r2SCAN+rVV10 gives Ac2TeI2 in R-3m a computed energy band gap of 0.0 eV.
rev-vdW-DF2 gives CdZnS2Cl in P-3m1, #164 a computed energy band gap of 0.4 eV.
DFT (PBE) predicts that Ca2GdMg2 in I4/mmm, #139 has a computed energy band gap of 0.0 eV.
hybrid DFT (HSE06) predicts that 2H-tungsten diselenide has a computed energy band gap of 1.9 eV. Experimentally, it has a band gap of 1.22 eV (indirect).
hybrid DFT (HSE06) predicts that CaAl3GeS5 in P-3m1, #164 has a computed energy band gap of 1.0 eV.
DD-r2SCANH with spin-orbit coupling predicts that GaAsO3 in P2_1, #4 has a computed energy band gap of 6.0 eV.
DFT (PBE) predicts that brucite magnesium hydroxide has a computed energy band gap of 4.2 eV.
hybrid DFT (HSE06) predicts that RbNaPdH2 in I4mm has a computed energy band gap of 0.6 eV.